Calculated properties

Formula & Space group & Theory & Remark & ω$_{max}$(Γ) [cm-1] \\
\hline
SrNiF$_4$ (strontium nickel fluoride) & P2$_1$/c & r2SCAN+U & without LO-TO splitting & 515 \\